monoclinic BaSi2O5, electrons by HSE06 + spin-orbit coupling -> Seebeck coefficient at 600 K and a carrier concentration of 1e+18 cm⁻³ -488 μV K⁻¹, Seebeck coefficient at 600 K and a carrier concentration of 1e+19 cm⁻³ -293 μV K⁻¹, Seebeck coefficient at 600 K and a carrier concentration of 1e+20 cm⁻³ -120 μV K⁻¹
fluorite-type SrCl2, electrons by r2SCAN + spin-orbit coupling -> Seebeck coefficient at 600 K and a carrier concentration of 1e+18 cm⁻³ -651 μV K⁻¹, Seebeck coefficient at 600 K and a carrier concentration of 1e+19 cm⁻³ -453 μV K⁻¹, Seebeck coefficient at 600 K and a carrier concentration of 1e+20 cm⁻³ -260 μV K⁻¹, Seebeck coefficient at 600 K and a carrier concentration of 1e+21 cm⁻³ -96 μV K⁻¹
Na3RuH7 (P42/mnm), holes by HSE06 + spin-orbit coupling (remark: The holes are so heavy that they may hop rather than move in bands, which the calculation assumes) -> Seebeck coefficient at 600 K and a carrier concentration of 1e+18 cm⁻³ 893 μV K⁻¹, Seebeck coefficient at 600 K and a carrier concentration of 1e+19 cm⁻³ 695 μV K⁻¹, Seebeck coefficient at 600 K and a carrier concentration of 1e+20 cm⁻³ 496 μV K⁻¹, Seebeck coefficient at 600 K and a carrier concentration of 1e+21 cm⁻³ 296 μV K⁻¹
SrGa4O7 (Pmn21), electrons by r2SCAN + spin-orbit coupling -> Seebeck coefficient at 600 K and a carrier concentration of 1e+18 cm⁻³ -452 μV K⁻¹, Seebeck coefficient at 600 K and a carrier concentration of 1e+19 cm⁻³ -258 μV K⁻¹, Seebeck coefficient at 600 K and a carrier concentration of 1e+20 cm⁻³ -97 μV K⁻¹
MgAl2GeN4 (I-42m), holes by HSE06 + spin-orbit coupling -> Seebeck coefficient at 600 K and a carrier concentration of 1e+18 cm⁻³ 833 μV K⁻¹, Seebeck coefficient at 600 K and a carrier concentration of 1e+19 cm⁻³ 635 μV K⁻¹, Seebeck coefficient at 600 K and a carrier concentration of 1e+20 cm⁻³ 437 μV K⁻¹, Seebeck coefficient at 600 K and a carrier concentration of 1e+21 cm⁻³ 245 μV K⁻¹
Sr3In4Pb (Cmcm), holes by r2SCAN + spin-orbit coupling (remark: The undoped crystal's own electrons and holes change the coefficient by 10 μV/K or more up to 10²⁰ per cm³ at 300 K, up to 10²¹ at 600 K and up to 10²¹ at 900 K, and the second set's often at heavier doping and lower temperature too. Those values hang on the overlap, and on giving electrons and holes the same relaxation time. r2SCAN can close a real gap. HSE06 gives these bands no gap) -> Seebeck coefficient at 600 K and a carrier concentration of 1e+18 cm⁻³ 3 μV K⁻¹, Seebeck coefficient at 600 K and a carrier concentration of 1e+19 cm⁻³ 4 μV K⁻¹, Seebeck coefficient at 600 K and a carrier concentration of 1e+20 cm⁻³ 6 μV K⁻¹, Seebeck coefficient at 600 K and a carrier concentration of 1e+21 cm⁻³ 19 μV K⁻¹
SrV2F12 (P-4m2), holes by r2SCAN + spin-orbit coupling (remark: The holes are so heavy that they may hop rather than move in bands, which the calculation assumes) -> Seebeck coefficient at 600 K and a carrier concentration of 1e+18 cm⁻³ 891 μV K⁻¹, Seebeck coefficient at 600 K and a carrier concentration of 1e+19 cm⁻³ 693 μV K⁻¹, Seebeck coefficient at 600 K and a carrier concentration of 1e+20 cm⁻³ 495 μV K⁻¹, Seebeck coefficient at 600 K and a carrier concentration of 1e+21 cm⁻³ 302 μV K⁻¹
K3MoO3(PO4) (C2/m), holes by r2SCAN + spin-orbit coupling (remark: The holes are so heavy that they may hop rather than move in bands, which the calculation assumes) -> Seebeck coefficient at 600 K and a carrier concentration of 1e+18 cm⁻³ 757 μV K⁻¹, Seebeck coefficient at 600 K and a carrier concentration of 1e+19 cm⁻³ 558 μV K⁻¹, Seebeck coefficient at 600 K and a carrier concentration of 1e+20 cm⁻³ 359 μV K⁻¹, Seebeck coefficient at 600 K and a carrier concentration of 1e+21 cm⁻³ 152 μV K⁻¹
NaIO2F2 (Cmcm), holes by r2SCAN + spin-orbit coupling -> Seebeck coefficient at 600 K and a carrier concentration of 1e+18 cm⁻³ 843 μV K⁻¹, Seebeck coefficient at 600 K and a carrier concentration of 1e+19 cm⁻³ 644 μV K⁻¹, Seebeck coefficient at 600 K and a carrier concentration of 1e+20 cm⁻³ 446 μV K⁻¹, Seebeck coefficient at 600 K and a carrier concentration of 1e+21 cm⁻³ 245 μV K⁻¹
SbAs3Se6 (P21/m), holes by HSE06 + spin-orbit coupling -> Seebeck coefficient at 600 K and a carrier concentration of 1e+18 cm⁻³ 622 μV K⁻¹, Seebeck coefficient at 600 K and a carrier concentration of 1e+19 cm⁻³ 425 μV K⁻¹, Seebeck coefficient at 600 K and a carrier concentration of 1e+20 cm⁻³ 230 μV K⁻¹, Seebeck coefficient at 600 K and a carrier concentration of 1e+21 cm⁻³ 62 μV K⁻¹
BiGaO3 (R3c), holes by HSE06 + spin-orbit coupling -> Seebeck coefficient at 600 K and a carrier concentration of 1e+18 cm⁻³ 817 μV K⁻¹, Seebeck coefficient at 600 K and a carrier concentration of 1e+19 cm⁻³ 618 μV K⁻¹, Seebeck coefficient at 600 K and a carrier concentration of 1e+20 cm⁻³ 421 μV K⁻¹, Seebeck coefficient at 600 K and a carrier concentration of 1e+21 cm⁻³ 227 μV K⁻¹
triclinic CaSi2O5, electrons by r2SCAN + spin-orbit coupling -> Seebeck coefficient at 600 K and a carrier concentration of 1e+18 cm⁻³ -486 μV K⁻¹, Seebeck coefficient at 600 K and a carrier concentration of 1e+19 cm⁻³ -291 μV K⁻¹, Seebeck coefficient at 600 K and a carrier concentration of 1e+20 cm⁻³ -119 μV K⁻¹
Mg2HgS3 (Fdd2), electrons by HSE06 + spin-orbit coupling -> Seebeck coefficient at 600 K and a carrier concentration of 1e+18 cm⁻³ -410 μV K⁻¹, Seebeck coefficient at 600 K and a carrier concentration of 1e+19 cm⁻³ -220 μV K⁻¹, Seebeck coefficient at 600 K and a carrier concentration of 1e+20 cm⁻³ -75 μV K⁻¹
Zn2ScSbO6 (R3), holes by HSE06 + spin-orbit coupling -> Seebeck coefficient at 600 K and a carrier concentration of 1e+18 cm⁻³ 825 μV K⁻¹, Seebeck coefficient at 600 K and a carrier concentration of 1e+19 cm⁻³ 627 μV K⁻¹, Seebeck coefficient at 600 K and a carrier concentration of 1e+20 cm⁻³ 429 μV K⁻¹, Seebeck coefficient at 600 K and a carrier concentration of 1e+21 cm⁻³ 232 μV K⁻¹
AsSeI (P21/c), electrons by HSE06 + spin-orbit coupling -> Seebeck coefficient at 600 K and a carrier concentration of 1e+18 cm⁻³ -608 μV K⁻¹, Seebeck coefficient at 600 K and a carrier concentration of 1e+19 cm⁻³ -411 μV K⁻¹, Seebeck coefficient at 600 K and a carrier concentration of 1e+20 cm⁻³ -224 μV K⁻¹, Seebeck coefficient at 600 K and a carrier concentration of 1e+21 cm⁻³ -80 μV K⁻¹
Y3Si6N11 (P4bm), electrons by r2SCAN + spin-orbit coupling -> Seebeck coefficient at 600 K and a carrier concentration of 1e+18 cm⁻³ -727 μV K⁻¹, Seebeck coefficient at 600 K and a carrier concentration of 1e+19 cm⁻³ -529 μV K⁻¹, Seebeck coefficient at 600 K and a carrier concentration of 1e+20 cm⁻³ -331 μV K⁻¹, Seebeck coefficient at 600 K and a carrier concentration of 1e+21 cm⁻³ -137 μV K⁻¹